{"compound": "Bi2InSbS2Te4", "system": "sheet", "method": "r2SCAN meta-GGA", "lattice constant a [Å]": 4.192, "lattice constant b [Å]": 7.398, "height between the outermost atoms [Å]": 6.863}
{"compound": "ordered Ge0.5Si2.5N4", "space_group": "Pm, no. 6", "system": "C_N center (site 8 of 8), 1 in 24", "method": "r2SCAN meta-GGA", "lattice constant a [Å]": 7.685, "lattice constant b [Å]": 2.946, "lattice constant c [Å]": 7.713, "mean distance from the doped site to its 3 nearest neighbours [Å]": 1.813, "change in volume per atom [%]": 0.893}
{"compound": "CdPbTe2", "space_group": "R-3m, no. 166", "system": "Sb_Te center, 1 in 14", "method": "DFT (PBE)", "lattice constant a [Å]": 4.483, "lattice constant c [Å]": 21.89, "mean distance from the doped site to its 6 nearest neighbours [Å]": 3.115, "change in volume per atom [%]": -0.553}
{"compound": "ordered MgS0.25Se0.75", "space_group": "Pm, no. 6", "method": "DFT (PBEsol)", "lattice constant a [Å]": 6.688, "lattice constant b [Å]": 4.168, "lattice constant c [Å]": 7.226}
{"compound": "B6P5As", "space_group": "Cm", "method": "r2SCAN meta-GGA", "lattice constant a [Å]": 10.72, "lattice constant b [Å]": 3.234, "lattice constant c [Å]": 9.151}
{"compound": "willemite-II Si3N4", "space_group": "I-43d", "method": "DFT (PBE)", "lattice constant a [Å]": 6.490}
{"compound": "BiCo2CuO4", "space_group": "P-1, no. 2", "method": "DFT (PBEsol)", "lattice constant a [Å]": 2.930, "lattice constant b [Å]": 4.835, "lattice constant c [Å]": 6.552}
{"compound": "MoSSe", "space_group": "P-6m2, no. 187", "system": "Bi_Mo center (next to 6 Se), 1 in 8", "method": "rev-vdW-DF2", "lattice constant a [Å]": 3.282, "lattice constant c [Å]": 12.84, "mean distance from the doped site to its 6 nearest neighbours [Å]": 2.806, "change in volume per atom [%]": 4.474}
{"compound": "ordered KPbP0.5Sb0.5", "space_group": "P3m1, no. 156", "method": "DFT (PBE)", "lattice constant a [Å]": 4.436, "lattice constant c [Å]": 12.72, "density [g/cm³]": 4.944, "mean distance to the nearest neighbour [Å]": 3.063, "shortest distance between two atoms [Å]": 2.839}
{"compound": "BiGeSbTe4", "space_group": "R3m, no. 160", "system": "P_Te center (next to 3 Bi), 1 in 16", "method": "r²SCAN+rVV10", "lattice constant a [Å]": 4.250, "lattice constant c [Å]": 41.49, "mean distance from the doped site to its 3 nearest neighbours [Å]": 2.714, "change in volume per atom [%]": -2.991}
{"compound": "GeIrNi3Si3", "space_group": "Pm, no. 6", "method": "DFT (PBEsol)", "lattice constant a [Å]": 5.237, "lattice constant b [Å]": 3.378, "lattice constant c [Å]": 5.785}
{"compound": "Ge3N4", "space_group": "P31c", "method": "r2SCAN meta-GGA", "lattice constant a [Å]": 8.214, "lattice constant c [Å]": 5.940, "observed": "a = 8.202, c = 5.941 Å (α)"}
{"compound": "ordered HgSe0.4Te0.6", "space_group": "Cm, no. 8", "system": "Ag_Hg center (site 5 of 5), 1 in 15", "method": "DFT (PBE)", "lattice constant a [Å]": 7.933, "lattice constant b [Å]": 4.584, "lattice constant c [Å]": 18.86, "mean distance from the doped site to its 4 nearest neighbours [Å]": 2.758, "change in volume per atom [%]": -1.190}
{"compound": "Al2Cu", "space_group": "P-3m1, no. 164", "system": "Au_Cu center, under +2% of biaxial strain in the (0001) plane ({111} on the underlying cubic axes), 1 in 9", "method": "DFT (PBEsol)", "lattice constant a [Å]": 2.889, "lattice constant c [Å]": 6.143, "mean distance from the doped site to its 12 nearest neighbours [Å]": 2.781, "change in volume per atom [%]": 0.700}
{"compound": "CoNiSi4", "space_group": "R-3m", "method": "DFT (PBEsol)", "lattice constant a [Å]": 3.770, "lattice constant c [Å]": 18.50, "density [g/cm³]": 5.031, "mean distance to the nearest neighbour [Å]": 2.290, "mean distance from Co to its 8 nearest neighbours [Å]": 2.292}
{"compound": "stannite Cu2GeSe4Zn", "space_group": "I-42m, no. 121", "system": "Mg_Cu center, 1 in 8", "method": "DFT (PBEsol)", "lattice constant a [Å]": 5.619, "lattice constant c [Å]": 11.16, "mean distance from the doped site to its 4 nearest neighbours [Å]": 2.546, "change in volume per atom [%]": 2.559}